Simulation summary

Formula & Symmetry & System & Method & Remark & Result \\
\hline
HfAl4GeSb & P21/c & - & DFT (r2SCAN) & - & D_calc 5.52 g/cm³; energy relative to competing phases 82 meV/atom; atomisation energy per atom 4.13 eV atom⁻¹; DOS at the Fermi level 0.20 per eV per atom \\
Nb3N5 & Cmcm & - & r²SCANh & - & theoretical minimum direct band gap 1.97 eV; D_calc 5.68 g/cm³ \\
Sn5Te4 & No. 164 & - & r²SCAN+rVV10 & - & net magnetization 0.00 Bohr magnetons per atom \\
Sn2SiTe6 & No. 193 & - & r²SCAN+rVV10 & - & D_calc 5.50 g/cm³; energy relative to competing phases 137 meV/atom; atomisation energy per atom 3.01 eV atom⁻¹; DOS at the Fermi level 0.51 per eV per atom \\
Hf3V7CrAl & P3m1 & double counting: fixed, bands: r2scan, kelvin: 600 & r²SCAN+DMFT at 600 K with a fixed double counting, paramagnetic & - & DMFT gap in the paramagnetic phase 0.0 eV; correlation-induced mass enhancement calculated with DMFT 1.28; DMFT local moment m_loc on long timescales 1.02 μB; equal-time local moment from DMFT 2.54 μB \\
BaSiAs2S6 & No. 14 & - & DFT (r2SCAN) & - & net magnetization 0.00 Bohr magnetons per atom \\
MnScVO5 & No. 15 & - & r²SCAN+U & - & net magnetization 0.00 Bohr magnetons per atom \\
V12Ni3Ga4N4S & No. 146 & (3-1-21) face, ISPIN = 1 & DFT (r2SCAN) & - & E_surf 2.44 J/m2 \\
Be3B2C & Pnma & - & diffusion Monte Carlo on cohesion (with LDA's fixed nodes, against r²SCAN) & - & DMC correction to the cohesive energy -0.32 eV atom⁻¹ \\
Y2Pt3Si & No. 2 & - & DFT (r2SCAN) & - & formation enthalpy -1.26 eV atom⁻¹ \\
Na2BaMgI6 & R3 & - & DFT (r2SCAN) & - & net magnetization 0.00 Bohr magnetons per atom \\
MgNbFe2P2 & No. 129 & double counting: fixed, bands: r2scan, kelvin: 600 & r²SCAN+DMFT at 600 K with a fixed double counting & - & percentage of magnetic-ion-derived states at the poorer edge of the DMFT gap Eg, reported as 0 if Eg is zero or set by a wide band 0.00 % \\
Mn2WO5 & No. 2 & - & r²SCAN+U & - & theoretical minimum direct band gap 1.95 eV \\
Ni2Cr2Se5 & No. 12 & - & r²SCAN+rVV10 & the magnetic order is undecided & largest site-resolved magnetic moment 2.91 μB; magnetization 0.22 T \\
MgZrSnO4 & No. 14 & - & r²SCAN+rVV10 & - & theoretical minimum direct band gap 2.56 eV \\
SbBr & No. 11 & (10-1) face & r²SCAN+rVV10 & - & E_surf 0.12 J/m2 \\